DFT results

Q: What does r²SCAN+rVV10 shifted to the HSE06 gap give for CaCuCrTe₃ (P2₁/m, #11)?
A: The refractive index at 589 nm (at 35° from a) is 3.14, the refractive index at 589 nm (along b) is 3.40 and the refractive index at 589 nm (at 48° from c) is 3.91.

Task: estimate the r²SCAN shifted to the HSE06 gap + SOC result for SrPb₂GeTe₄ (P2/m, #10).
Answer: refractive index at 589 nm (along b) 4.48, refractive index at 589 nm (at 48° from c) 4.32 and refractive index at 589 nm (at 29° from a) 4.78

Q: What does r²SCAN shifted to the HSE06 gap + SOC give for AsTeS3 (P21/c)?
A: The refractive index at 589 nm (along b) is 3.05, the refractive index at 589 nm (at 29° from c) is 3.20 and the refractive index at 589 nm (at 31° from a) is 4.75.

Task: estimate the r²SCAN+rVV10 shifted to the HSE06 gap result for Cs₂AuTaS₄ (Fddd, #70).
Answer: refractive index at 589 nm (along a) 2.40, refractive index at 589 nm (along b) 2.23 and refractive index at 589 nm (along c) 2.20

Task: estimate the r²SCAN+rVV10 shifted to the HSE06 gap result for RbAuI2 (R-3m).
Answer: refractive index at 589 nm (across c) 1.62 and refractive index at 589 nm (along c) 1.93

Q: What does r²SCAN+rVV10 shifted to the HSE06 gap give for KC6HO4Cl2·2H2O (P21/c)?
A: The refractive index at 589 nm (nearly perpendicular to the bc plane) is 2.23, the refractive index at 589 nm (along b) is 2.24 and the refractive index at 589 nm (at 3° from c) is 2.68.

Q: What does r²SCAN+rVV10 shifted to the HSE06 gap give for C24H34CoN2O10 (P-1)?
A: The refractive index at 589 nm (at 41° from a) is 1.53, the refractive index at 589 nm (at 36° from b) is 1.66 and the refractive index at 589 nm (at 46° from c) is 1.69.

Task: estimate the r²SCAN shifted to the HSE06 gap result for NASICON-type silver titanium phosphate.
Answer: refractive index at 589 nm (across c) 1.89 and refractive index at 589 nm (along c) 1.95